Simulation summary

With r2SCAN+rVV10, we obtain for a gain peak (mostly the O-H stretch of weakly hydrogen-bonded OH bonded to Hf and Si) in the infrared difference spectrum (after less before, reacting groups only, field normal to the surface, 20 cm-1 line width) of the step Ta-O-H* + HfCl4 → Ta-O-HfCl3* + HCl (earlier: TaCl5 binds at O-H and loses Cl as HCl, then H2O replaces the grafted group's Cl with OH, releasing HCl (four times)) on α-cristobalite SiO₂(101) with a single-silanol density of 4.9 nm⁻² (simulation cell of 1.6 nm²) (remark: such values missed their lab check in r2SCAN+rVV10; the product may have lower forms) a band position (harmonic approximation) of 3568 cm⁻¹.

With RPBE at r2SCAN's lattice, we obtain for the (N_O + Ti_Hf) complex in hafnia in Pca2₁ (charge +1, at a 3-fold site of O, C1 symmetry, local vibrational mode: the only one, mainly a stretch of O-N) (remark: its lab check passed, but had no case like this; may lie within the host's longitudinal optical band) a harmonic wavenumber ν̃ of 803 cm⁻¹.

With rev-vdW-DF2, we obtain for the band of the antisymmetric stretch of H bonded to two B (the lower in wavenumber of 2 such; one mode per cell) at the reacting site after the step Si-H* + B2H6 → Si-B2H5* + H2 on H-passivated Si(100)-2×1 surface made up of H–Si–Si–H dimers (simulation cell of 1.2 nm²) (remark: the product may have lower forms) a band position (harmonic approximation) of 1597 cm⁻¹.

Calculations on a loss peak (mostly the scissor of NH2 bonded to Si; the lower in wavenumber of 2 such) in the infrared difference spectrum (after less before, reacting groups only, field normal to the surface, 20 cm-1 line width) of the step N-H* + Hf(NMe2)4 → N-Hf(NMe2)3* + HNMe2 on amorphous Si3N4 with 4.3 NH2 and 4.3 NH per nm² (1.2 nm² cell) with r2SCAN+rVV10 (remark: such values missed their lab check in r2SCAN+rVV10; one small patch, and a learned potential made the glass; the product may have lower forms) yield a band position (harmonic approximation) of 1548 cm⁻¹.